Formula, Symmetry, System, Theory, Average DOS within approximately ±0.4 eV of the Fermi level [states/eV per atom]
La3Zn8In3, C2/m, "Mg dopant on an In site (Mg_In) (8-fold site), 1 in every 6 substituted", rev-vdW-DF2, 0.519
Hf3RhCu2Al3, P31m, "neutral antisite Al on the Cu sublattice (Al_Cu), simulation box of 54 atoms", r2SCAN-L, 0.566